{"formula": "Ca3ZnO", "sg": "Pm-3m", "xc": "MACE-MPA-0 (machine-learned potential)", "energy of formation [eV/atom]": -1.28}
{"formula": "Ag1 Au3 In3 Ni3", "sg": "P3m1", "xc": "r2SCAN", "energy of formation [eV/atom]": -0.05}
{"formula": "Pd1 Pt5", "sg": "P4/mmm", "xc": "r2SCAN", "energy of formation [eV/atom]": -0.01}
{"formula": "Fe17 La2", "sg": "R-3m", "xc": "MACE-MPA-0 (machine-learned potential)", "energy of formation [eV/atom]": 0.07}
{"formula": "Ca4 Hf3 O12 Ru1", "sg": "P4/mmm", "xc": "BEEF-vdW", "remark": "doubtful: it includes the strain energy of another functional's geometry", "energy of formation [eV/atom]": -2.92}
{"formula": "Li2Ge2Se3", "sg": "C2/m", "xc": "PBEsol", "energy of formation [eV/atom]": -0.59}
{"formula": "Cu2 Ga1 S4 Ti1", "sg": "I-4", "xc": "r2SCAN", "energy of formation [eV/atom]": -0.85}
{"formula": "As8 O8 S1 Te3", "sg": "P4/mmm", "xc": "PBEsol", "energy of formation [eV/atom]": -0.52}
{"formula": "C3 Cd1 Ti4", "sg": "P63/mmc", "xc": "PET-OMAD-S (machine-learned potential)", "energy of formation [eV/atom]": -0.79}
{"formula": "Al1 Cd1 Rh4 Sc2", "sg": "P4/mmm", "xc": "rSCAN", "remark": "doubtful: it includes the strain energy of another functional's geometry", "energy of formation [eV/atom]": -0.92}
{"formula": "Cd1 In2 O4", "sg": "R3m", "xc": "WC", "remark": "doubtful: it includes the strain energy of another functional's geometry", "energy of formation [eV/atom]": -1.50}
{"formula": "Ge4 Hf1 Ti6 Zr1", "sg": "Amm2", "xc": "optB86b-vdW", "remark": "doubtful: it includes the strain energy of another functional's geometry", "energy of formation [eV/atom]": -0.67}
{"formula": "Sn2 Te6 Zr1", "sg": "P-3m1", "xc": "rev-vdW-DF2", "energy of formation [eV/atom]": -0.35}
{"formula": "Ag1 Pt5", "sg": "P4/mmm", "xc": "PBEsol", "energy of formation [eV/atom]": 0.01}
{"formula": "La1 O2", "sg": "Fm-3m", "xc": "WC", "remark": "doubtful: a missing or small moment may come from starting with too little spin, or none", "energy of formation [eV/atom]": -2.78}
{"formula": "Ba2 Ni1 O6 Os1", "sg": "Fm-3m", "xc": "PBEsol", "energy of formation [eV/atom]": -1.86}
{"formula": "C26H12Cl4GaTe14", "sg": "P21/m", "xc": "r2SCAN+rVV10", "remark": "doubtful: it includes the strain energy of another functional's geometry", "energy of formation [eV/atom]": 0.24}
{"formula": "Hf4Cr3C2N5", "sg": "R3m", "xc": "PBEsol", "energy of formation [eV/atom]": -1.11}
{"formula": "S1 Sc2 Te1", "sg": "P4/mmm", "xc": "r2SCAN", "energy of formation [eV/atom]": -1.52}
{"formula": "Pd2 Si4 Ti1 Zr1", "sg": "Pm", "xc": "PET-OMAD-S (machine-learned potential)", "energy of formation [eV/atom]": -0.59}
{"formula": "As2 Ba3 O1 Zn1", "sg": "P4/mmm", "xc": "MS-B86bl", "energy of formation [eV/atom]": -1.26}
{"formula": "Ba1 Ga2 Sr1", "sg": "C2", "xc": "r2SCAN", "energy of formation [eV/atom]": -0.48}
{"formula": "I4 Li2 Mg1", "sg": "Cmmm", "xc": "r2SCAN", "energy of formation [eV/atom]": -1.45}
{"formula": "Co1 Cu1 Pd4 W2", "sg": "P4/mmm", "xc": "PBEsol", "energy of formation [eV/atom]": 0.24}